Calculated properties

Eliashberg theory (on r²SCAN's linear response, with PBEsol's spin-orbit correction) gives PdAu2Pb2 (C2/c) a product of λ and the phonons' mean square energy in r2SCAN, with any correction for spin-orbit coupling of 39 meV² and a logarithmic mean energy of the phonons that couple in r2SCAN, with any correction for spin-orbit coupling of 5.0 meV.
DFT-r2SCAN predicts that GeZr2 (I4/mcm) has a product of λ and the phonons' mean square energy in r2SCAN, with any correction for spin-orbit coupling of 104 meV² and a logarithmic mean energy of the phonons that couple in r2SCAN, with any correction for spin-orbit coupling of 19.0 meV.